Simulation summary

Formula & Symmetry & Case & Functional & Remark & Result \\
\hline
ScGe₂GaSeS₄ & Cm & - & MACE-MPA-0 (machine-learned potential) & without LO-TO splitting & top zone-centre optical mode 300 cm⁻¹ \\
Hg₂SiSeS₃ & P1 & - & DFT-r2SCAN & - & cell volume per atom 24.2 Å^3/atom \\
Pt₂AlGaGe₂ & P-4m2 & - & DFT-HSE06 & - & calculated band gap Eg 0.00 eV \\
GaAl₅Sb₆ & P3m1 & - & M06-2X & - & calculated band gap Eg 3.48 eV \\
Y2Mn4SnSi3 & Amm2 & - & DFT-r2SCAN & - & lattice constant a 5.625 Å; b-axis lattice constant 5.590 Å; unit-cell edge length c 10.85 Å; mass per unit volume 5.848 g/cm^3; ⟨dNN⟩ 2.536 Å \\
SrClBr & R-3m & -0.5% biaxial strain parallel to (11-20) & PET-MAD-S 1.6 (machine-learned potential) & - & strain-induced change in total energy 0.253 meV per atom; average in-plane stress (tensile positive) -0.253 GPa \\
HgPt₃Al₈ & Pm-3m & - & MACE-MPA-0 (machine-learned potential) & - & Voigt–Reuss–Hill shear modulus 39.90 GPa; VRH Young's modulus 105.9 GPa; elastic stiffness coefficient c11 141.8 GPa; elastic stiffness coefficient c12 82.36 GPa; elastic stiffness coefficient c44 48.58 GPa; ν (Hill average) 0.327 \\
TiV₅ & P2/m & - & r²SCAN+SOC & - & cell volume per atom 13.9 Å^3/atom \\
BiSb₃S₄Te₂ & Pm & - & rVV10 & - & cell volume per atom 28.8 Å^3/atom \\
L21 MnFe₂Ga & Fm-3m & - & DFT-r2SCAN & not the ground state & lattice constant a 5.834 Å; mass per unit volume 7.907 g/cm^3; ⟨dNN⟩ 2.526 Å \\
Y2CS & R-3m & - & DFT-HSE06 & - & cell volume per atom 18.9 Å^3/atom \\
In₃NAsSb & P3m1 & under uniaxial strain of -1% in the [1-100] direction & DFT-HSE06 & - & calculated band gap Eg 0.00 eV \\
CuZnAlSe₃ & Cm & - & DFT-HSE06 & - & E_form -0.82 eV per atom \\
SrCaO₂ & R-3m & - & PBEsol+D3(BJ) & - & direction-averaged hole mass mh (harmonic mean) 0.809 m0 \\
In4Ga3N3As4 & R3m & - & PET-OMAD-S (machine-learned potential) & - & cell volume per atom 20.1 Å^3/atom \\
Mg₃ZnS₄ & P-43m & - & DD-RSH-CAM & - & calculated min. direct gap 5.009 eV \\